Simulation summary

Crystal & Symmetry & System & Theory & Remark & Result \\
\hline
RuNi4 & I4/m & (110) surface, 4.0 Å film & DFT-HSE06 & doubtful: it includes the strain energy of another functional's geometry & surface energy 2.50 J/m2 \\
V5Ni & Cmmm & (010) surface, 12.0 Å film & DFT-r2SCAN & - & calculated band gap 0.00 eV \\